{"formula": "Pr7Pt3", "sg": "P63mc", "xc": "r2SCAN", "shear modulus [GPa]": 16, "Young's modulus [GPa]": 45}
{"formula": "AgHg2InTe4", "sg": "I-42m", "xc": "r2SCAN+rVV10", "remark": "without scattering by electrons", "lattice thermal conductivity along a at 300 K by the Boltzmann equation in r2SCAN [W/(m K)]": 0.70, "lattice thermal conductivity along b at 300 K by the Boltzmann equation in r2SCAN [W/(m K)]": 0.70, "lattice thermal conductivity along c at 300 K by the Boltzmann equation in r2SCAN [W/(m K)]": 0.60, "mean lattice thermal conductivity with one isotope of each element at 300 K by the Boltzmann equation in r2SCAN [W/(m K)]": 0.67, "lattice thermal conductivity in its best direction at 300 K by the Boltzmann equation in r2SCAN [W/(m K)]": 0.70}
{"formula": "HgP", "sg": "R-3m", "xc": "r2SCANh", "electronic permittivity": 18.76, "lowest optical vibration at Γ [cm⁻¹]": 15, "highest vibration at Γ, with the longitudinal shift [cm⁻¹]": 537}
{"formula": "PtSiSb", "sg": "Pbca", "case": "temperature: 300, mass of: Si, mass: 121.8", "xc": "Boltzmann equation in r2SCAN+rVV10, with Si's mass set to 121.8", "mean lattice thermal conductivity at 300 K by the Boltzmann equation in r2SCAN, with one element's mass changed [W/(m K)]": 11.33, "lattice thermal conductivity in its best direction at 300 K by the Boltzmann equation in r2SCAN, with one element's mass changed [W/(m K)]": 13.66, "lattice thermal conductivity in its worst direction at 300 K by the Boltzmann equation in r2SCAN, with one element's mass changed [W/(m K)]": 9.22, "ratio of the best direction's lattice thermal conductivity to the worst's at 300 K by the Boltzmann equation in r2SCAN, with one element's mass changed": 1.48, "mean lattice thermal conductivity with one isotope of each element at 300 K by the Boltzmann equation in r2SCAN, with one element's mass changed [W/(m K)]": 11.47, "mean width of the phonons, as a share of their frequency, at 300 K by the Boltzmann equation in r2SCAN, with one element's mass changed [%]": 0.33}
{"formula": "Ti2Bi", "sg": "I4/mmm", "xc": "r2SCAN", "volume [Å³/atom]": 21.6}
{"formula": "Sr3Ga3TaSi2O14", "sg": "P321", "case": "temperature: 300", "xc": "Boltzmann equation in the hybrid HSE06", "mean lattice thermal conductivity at 300 K by the Boltzmann equation in HSE06 [W/(m K)]": 1.49, "lattice thermal conductivity in its worst direction at 300 K by the Boltzmann equation in HSE06 [W/(m K)]": 1.23, "ratio of the best direction's lattice thermal conductivity to the worst's at 300 K by the Boltzmann equation in HSE06": 1.63, "mean width of the phonons, as a share of their frequency, at 300 K by the Boltzmann equation in HSE06 [%]": 3.14, "share of the lattice thermal conductivity that is tunnelling between modes at 300 K by the Boltzmann equation in HSE06 [%]": 31.31}
{"formula": "CaPbTe2", "sg": "P4/mmm", "xc": "r2SCAN", "shear modulus [GPa]": 25, "Young's modulus [GPa]": 62}
{"formula": "Ag3Hg2In3Te8", "sg": "P-4", "xc": "r2SCAN", "bulk modulus [GPa]": 41}